Calculated properties

amorphous oxide with a metal composition of In:Ga:Zn = 1:3:6, Ga atom (bonded to 4 O at 1.81 to 1.91 Å), quenched sample no. 1, free of defects
functional: DFT-r2SCAN
remark: such values missed their lab check; a learned potential made the glass
⁷¹Ga QCC (C_Q): -15.9 MHz
EFG asymmetry parameter η: 0.68